Calculated properties

Crystal	Space group	System	Functional	Result
K4WO5	I4	-	r2SCAN	ΔEf -2.11 eV/atom
MnLiI4	P2/m	-	HSEsol	magnetization M 0.67 μ_B/atom
AlSc3N4	P2/m	biaxially strained by +1.5% in the (100) plane	r2SCAN	distance from nitrogen to the furthest atom in its first coordination sphere 2.291 Å; out-of-plane strain normal to (100) -0.816 %
WZr3N6	Cmc21	-	optB86b-vdW	calculated energy band gap 1.63 eV